Task: estimate the HSE06 on r2SCAN geometries result for 3C-SiC:S (F-43m, [S] = 1.5×10²¹ cm⁻³, 3.12% of C sites) (periodic neutral impurities, r2SCAN lattice of the undoped host, spin-orbit coupling neglected) (remark: not checked against measurements).
Answer: Fermi level above the conduction band edge (undoped host with as many electrons in jellium) 1.010 eV

Task: estimate the TASK on r2SCAN geometries result for Br-doped wurtzite CdSe (P6₃mc) with Br on 2.78% of the Se sites (4.9×10²⁰ cm⁻³) (periodically arranged neutral impurities, cell dimensions from r2SCAN+rVV10 for the undoped crystal, no spin-orbit interaction) (remark: not checked against measurements).
Answer: Fermi level above the conduction band edge 0.945 eV

Q: What does DFT (r2SCAN) give for F-43m ZnSe with [I_Se] = 1.4×10²¹ cm⁻³ (6.25% of Se sites) (periodic neutral impurities, r2SCAN lattice of the undoped host, spin-orbit coupling neglected) (remark: not checked against measurements; the sampled k-points may miss some valleys)?
A: The Fermi level above the conduction band edge (undoped host with as many electrons in jellium) is 1.354 eV.

Q: What does LAK on r2SCAN geometries give for GaAlAs2:Te (P-4m2, 6.25% of As sites, [Te] = 1.4×10²¹ cm⁻³) (ordered alloy supercell, periodic charge-neutral doping, pristine r2SCAN lattice constants, SOC not included) (remark: not checked against measurements; the sampled k-points may miss some valleys)?
A: The Fermi level above the conduction band edge (undoped host with as many electrons in jellium) is 0.496 eV.

Task: estimate the TASK on r2SCAN geometries result for F-43m AlAs with [Te_As] = 1.4×10²¹ cm⁻³ (6.25% of As sites) (periodic neutral impurities, r2SCAN lattice of the undoped host, spin-orbit coupling neglected) (remark: not checked against measurements).
Answer: Fermi level above the conduction band edge 0.506 eV

Q: What does TASK on r2SCAN geometries give for cubic BN (F-43m) with Si at 3.12% of the B positions and a dopant density of 2.7 × 10²¹ /cm³ (periodic neutral impurities, r2SCAN lattice of the undoped host, spin-orbit coupling neglected) (remark: not checked against measurements)?
A: The Fermi level above the conduction band edge is 0.779 eV.

Task: estimate the DFT (r2SCAN) result for Br-doped wurtzite CdS (P6₃mc) with Br on 2.78% of the S sites (5.5×10²⁰ cm⁻³) (periodically arranged neutral impurities, cell dimensions from r2SCAN+rVV10 for the undoped crystal, no spin-orbit interaction) (remark: not checked against measurements).
Answer: Fermi level above the conduction band edge 0.940 eV

Q: What does DFT (r2SCAN) give for Sb-doped InGaZnO4 (R3m, 11.1% of Zn sites substituted, 1.4×10²¹ cm⁻³) (crystalline, separate Ga and Zn layers, periodic dopants (q = 0, site sym. m), undoped r2SCAN cell, w/o SOC) (remark: not checked against measurements; another form is close in energy, and other methods may prefer it)?
A: The Fermi level above the conduction band edge (undoped host with as many electrons in jellium) is 1.344 eV.

Task: estimate the DFT (r2SCAN) result for BP (F-43m) with Se replacing 1.56% of the P atoms (6.7×10²⁰ cm⁻³) (periodic neutral impurities, r2SCAN lattice of the undoped host, spin-orbit coupling neglected) (remark: not checked against measurements).
Answer: Fermi level above the conduction band edge (undoped host with as many electrons in rigid bands) 0.193 eV and density of states at the Fermi level (undoped host with as many electrons in rigid bands) 5.2e+21 per eV per cm³

Q: What does LAK on r2SCAN+rVV10 geometries give for 2H-WSe2 (P63/mmc) with Br on 6.25% of the Se sites (2.0×10²¹ cm⁻³) (bulk layered crystal, periodic array of neutral dopants, at the undoped r2SCAN+rVV10 lattice, no spin-orbit coupling) (remark: not checked against measurements; the sampled k-points may miss some valleys)?
A: The Fermi level above the conduction band edge (undoped host with as many electrons in jellium) is 0.295 eV.

Task: estimate the HSE06 on r2SCAN geometries result for Sn_Ga-doped α-Ga2O3 (R-3c) at 6.25% Ga-site occupancy (2.6×10^21 cm^-3) (periodic neutral impurities, r2SCAN lattice of the undoped host, spin-orbit coupling neglected) (remark: not checked against measurements).
Answer: Fermi level above the conduction band edge 1.791 eV

Task: estimate the LAK on r2SCAN geometries result for the β polymorph of Ga2O3 (C2/m) with 9.5×10²⁰ tantalum atoms per cm³ in place of 2.5% of its gallium atoms (neutral impurity under periodic boundary conditions, site surrounded by 6 O, site-symmetry group m (C_s), cell held at the undoped r2SCAN lattice, without spin-orbit coupling) (remark: not checked against measurements).
Answer: Fermi level above the conduction band edge 1.062 eV

Task: estimate the DFT (r2SCAN) result for InN (P63mc) with Te on 1.39% of the N sites (4.5×10²⁰ cm⁻³) (periodic array of neutral dopants, at the undoped r2SCAN lattice, no spin-orbit coupling) (remark: not checked against measurements).
Answer: Fermi level above the conduction band edge (undoped host with as many electrons in jellium) 1.255 eV

Task: estimate the HSE06 on r2SCAN geometries result for the P63mc phase of GaN incorporating 1.2×10²¹ Hf atoms per cm³ in place of 2.78% of its Ga atoms (periodic neutral impurities, r2SCAN lattice of the undoped host, spin-orbit coupling neglected) (remark: not checked against measurements).
Answer: Fermi level above the conduction band edge 1.337 eV

Q: What does DFT (r2SCAN) give for R3m-structured InGaZnO4 with 4.9×10²⁰ Ta atoms per cubic centimeter in place of 4% of its Ga atoms (layered Ga/Zn ordering, periodically repeated neutral impurities, r2SCAN lattice of the pure host crystal, spin-orbit coupling not included) (remark: not checked against measurements)?
A: The Fermi level above the conduction band edge is 1.116 eV.

Task: estimate the HSE06 on r2SCAN geometries result for cubic BN (F-43m) with O at 3.12% of the N positions and a dopant density of 2.7 × 10²¹ /cm³ (periodic neutral impurities, r2SCAN lattice of the undoped host, spin-orbit coupling neglected) (remark: not checked against measurements).
Answer: Fermi level above the conduction band edge (undoped host with as many electrons in rigid bands) 0.762 eV and density of states at the Fermi level (undoped host with as many electrons in rigid bands) 5.7e+21 per eV per cm³